DFT results

[r²SCAN+D4] tetrafluorobenzene (C6H2F4) in P2_1/c, no. 14: B_0 = 11 GPa
[G0W0@r²SCAN (with r²SCAN's spin-orbit coupling added)] defect chalcopyrite cadmium gallium telluride: smallest direct bandgap in single-shot GW (G₀W₀) with spin–orbit effects = 1.91 eV, calculated E_g,dir − E_g (G0W0+SOC) = 0.00 eV
[r²SCAN] Ge2KPt4 in P4_2/mnm, no. 136: total magnetic moment per atom = 0.00 μB per atom
[anisotropic Eliashberg theory in PBEsol] La3OZn in Imma, no. 74: T_c obtained by solving the anisotropic Eliashberg equations = 0.6 K
[r²SCAN] NiSiZr2 in P2_1/m, no. 11: resistivity ρ at 300 K = 58.8 uOhm cm
[Boltzmann equation in r²SCAN+rVV10] lead(IV) sulfide (PbS2) in R-3m, no. 166: Wigner coherence term as a fraction of the total lattice thermal conductivity at room temperature (r2SCAN, Boltzmann transport) = 3.67 %, average phonon broadening relative to mode frequency at room temperature from the BTE with the r2SCAN functional = 3.52 %, r²SCAN+rVV10 κ_l,avg at room temperature = 3.8 W/(m·K)
[HSE06] CuPS in Pnma, no. 62: calculated min. direct gap = 0.74 eV
[r²SCAN] As2LaNi4 in P4_2/mnm, no. 136 (remark: the magnetic order is undecided): total magnetic moment per atom = 0.08 μB per atom
[r²SCAN's bands fitted to HSE06's (with spin-orbit coupling)] wurtzite-derived MoN4Zn3: HSE06+SOC band gap of the bands used = 3.28 eV
[r²SCAN] GeSi2Sr2Zn in Pmm2, no. 25: r2SCAN electron-phonon resistivity at room temperature in the lowest-resistivity direction = 29.57 uOhm cm, resistivity anisotropy ρ_max/ρ_min (r2SCAN) = 2.84, r2SCAN electron-phonon resistivity at 77 K in the Ziman approximation = 8.60 uOhm cm, r2SCAN phonon-limited TCR at room temperature = 0.363 % per K, τ_Drude (300 K, r2SCAN) = 7.5 fs, Drude plasma frequency calculated with r2SCAN = 3.58 eV
[r²SCAN] MgS3Sc2 in P-3m1, no. 164: relative width of the superconducting gap distribution on the Fermi surface in r2SCAN, with any spin-orbit coupling correction = 99 %, clean-limit London penetration depth (r2SCAN, with any spin-orbit correction) = 77 nm, ξ_clean (r²SCAN, incl. spin-orbit coupling correction, if any) = 138 nm, electron–phonon coupling constant times mean square phonon energy (r2SCAN, including any spin–orbit correction) = 268 meV², Allen-Dynes logarithmic average frequency ω_ln (r2SCAN, any SOC correction included) = 18.2 meV
[Boltzmann equation in r²SCAN] Al6C3N2 in R-3m, no. 166 (remark: without scattering by electrons): ratio of maximum to minimum directional lattice thermal conductivity at room temperature from the Boltzmann transport equation with the r2SCAN functional = 1.64, smallest eigenvalue of the κ_L tensor at room temperature (r2SCAN-BTE) = 27.34 W/(m·K), isotropic average of the lattice thermal conductivity at room temperature at the r2SCAN level = 39.1 W/(m·K)
[r²SCAN+U] magnesium tantalate (MgTa2O6) in Pc, no. 7: r2SCAN+U phonon thermal conductivity in the a direction at room temperature from Boltzmann transport theory = 5.12 W/(m·K), b-axis lattice thermal conductivity κ_l at room temperature from Boltzmann transport theory at the r²SCAN+U level = 7.08 W/(m·K), lattice thermal conductivity along the c axis at room temperature (BTE, r2SCAN+U) = 8.54 W/(m·K), lattice thermal conductivity along the most conductive direction at room temperature (BTE, r2SCAN+U) = 8.57 W/(m·K), phonon mean free path at 50% cumulative lattice thermal conductivity at room temperature (BTE, r2SCAN+U) = 43.9 nm, κ_l,avg (300 K, isotopically pure, BTE, r²SCAN+U) = 6.90 W/(m·K)
[Meep, on r²SCAN] Fe4Pt in I4/m, no. 87: extinction ratio of the wire-grid polariser at a wavelength of 248 nm = 21.7 dB, wire-grid transmission for the passed polarisation at 248 nm = 47 %
[r²SCAN] Rh4Si3Sr in P4/mmm, no. 123: resistivity ρ at 300 K = 16.2 uOhm cm
[HSE06] Tm5Pt2Te2 in Cmcm (remark: 4f moments left out): total magnetic moment per atom = 0.00 μB per atom